Calculated properties

| Formula | Symmetry | Case | Method | Result |
|---|---|---|---|---|
| Zr₂CN | R-3m, no. 166 | - | DFT (r2SCAN) | D_calc 6.88 g/cm³; formation energy ΔEcp relative to the most competing phases 8 meV per atom; E_coh per atom 7.47 eV atom⁻¹; DOS at EF 0.25 per eV per atom |
| SrCoPd | C2/m | - | DFT (r2SCAN) | maximum local magnetic moment 2.11 μB; abs((N_↑ − N_↓)/(N_↑ + N_↓)) at EF 49 % |
| CoFe4B12N12Se3S2 | C2/m | - | DFT (r2SCAN) | formation energy -1.1 eV atom⁻¹ |
| Cr₅Ta₄B₈ | I4/m, no. 87 | - | DFT (r2SCAN) | shear modulus 194.6 GPa; tensile modulus 467 GPa |
| Sb₄As₂Te₃ | P-3m1, no. 164 | scheme: MBD-FI, parts: layers | HSE06+TS (on r2SCAN+D4's structures) | E_exf (HSE06+TS) 18.0 meV/Å^2 |
| DyFe6Ga6 | Immm | - | DFT (r2SCAN) | D_calc 8.26 g/cm³; formation energy ΔEcp relative to the most competing phases -11 meV per atom; DOS at EF 0.40 per eV per atom |
| Sc₂Te₂Se | C2/c, no. 15 | - | r2SCAN+rVV10 | average volume per atom 28 Å3/atom |
| GaInSrO₄ | P-1, no. 2 | - | DFT (r2SCAN) | average volume per atom 14 Å3/atom |
| KTeCl₆ | C2/c, no. 15 | - | hybrid DFT (HSE06) | theoretical band gap Eg 0.6 eV |
| Cr₄La₄O₁₁ | Pm, no. 6 | (1 2 1) surface | r2SCAN+U | surface energy σ 1.4 J/m^2 |
| Ta₃BC₂ | Pmmn, no. 59 | - | DFT (r2SCAN) | formation energy -0.7 eV atom⁻¹ |
| Fe₃N₂S | Cmc2₁, no. 36 | - | DFT (r2SCAN) | maximum local magnetic moment 3.22 μB; μ0M 0.00 T |